MoY3O6 (11-20) (R-3); r2SCAN+U; surface formation energy 1.5 J m-2
LaTlF4 (0 0 1) (P4/mmm); r2SCAN (remark: may be polar); surface formation energy 1.0 J m-2
AgMgGaSe3 (Cm), (31-1) surface; r2SCAN+rVV10; surface formation energy 0.5 J m-2
Ga2GeSe (I-42d), (110) surface; r2SCAN+rVV10; surface formation energy 0.8 J m-2
CaNiIn4 (Cmcm), (112) surface, no spin; r2SCAN+rVV10; surface formation energy 0.9 J m-2
Cu2ZnSnS4 (I-4), (101) surface; r2SCAN; surface formation energy 0.5 J m-2
CoZrSi (1 1 2) (Pnma); r2SCAN; surface formation energy 2.2 J m-2
ZnCaSe2 (1 2 1) (Pmn21); r2SCAN+rVV10; surface formation energy 0.6 J m-2